{"formula": "α-Al₂O₃", "case": "Fe in an interstitial position, spin-1/2 center with charge +3 and approximate inversion symmetry (C_i)", "xc": "r2SCAN on HSE06 geometries", "net spin on all the Al atoms [electrons]": 0.00, "net spin on all the Fe atoms [electrons]": 0.93, "net spin on all the O atoms [electrons]": 0.06}